First-principles data

In experiments on the (110) surface of GaAs (F-43m), the ionisation energy is 5.47 eV ((110) face, 300 K, photoelectric threshold). According to HSE06@PBE, the (110) surface of ZB gallium arsenide (8.1 Å thick) has an ionisation energy of 5.33 eV.
According to optB88-vdW, the point defect Mo_Ti (site 1 of 2) in orthorhombic Ti2HfCN2 (space group Imm2, #44) (substituted fraction x = 1/10) (remark: doubtful: it includes the strain energy of another functional's geometry) has a ΔE_sub of 2.52 eV.
According to r2SCAN, the (100) surface of tetragonal ordered Si2.5Ge1.5C (space group I-4m2, #119) (3.6 Å thick) (remark: doubtful: it includes the strain energy of another functional's geometry) has a specific surface energy of 0.85 J/m^2.
According to PBEsol, trigonal GaAlNAs (space group P3m1, #156) has an electronic density of states near the Fermi level (within about 0.4 eV) of 0.109 states/eV per atom.